According to optB88-vdW//rev-vdW-DF2, decomposition of adsorbed CH2C(C)C(CHC)CHCHCC to adsorbed CCHCCHCHCC and adsorbed CH2CC on the Ru(10-11) surface (remark: not checked against measurements) has a ΔE_rxn (species adsorbed separately) of -0.45 eV.
At the HSE06-D3(BJ)//r2SCAN+rVV10 level, the reaction BH2* → BH* + H* (decomposition of an adsorbed fragment; the group's H moves to a surface Ge atom that is three or more bonds from its site, and its B atom bonds to a surface Ge atom that is bonded to its site) at the two atoms of one dimer (Ge-BH2 and Ge-H) on otherwise clean Ge(001) surface in its 2×1 reconstruction under +1.5% in-plane strain (2.64 nm² supercell) (remark: not checked against measurements; the surface rearranged as it relaxed) shows a reaction energy ΔE of 0.59 eV and a ΔE_r (product at best site found) of 0.19 eV.